harmonic transition-state theory on r2SCAN+rVV10//rev-vdW-DF2 predicts that the reaction MoCp(NH)* + H* → Mo(NH)* + CpH* on Mo/N-terminated β-Mo2N(001) (remark: the same calculation in rev-vdW-DF2 missed its lab check on barriers; the saddle is only one stage's, and another may be higher; the barrier may be too low, as DFT didn't follow the whole path; DFT didn't follow the whole path; the saddle is mainly another motion than the bond's breaking) has a base-10 logarithm of the per-site forward rate constant in s⁻¹ at 200 °C and unit coverages of -14.7, a base-10 logarithm of the per-site forward rate constant in s⁻¹ at 300 °C and unit coverages of -9.8 and a base-10 logarithm of the per-site forward rate constant in s⁻¹ at 400 °C and unit coverages of -6.4.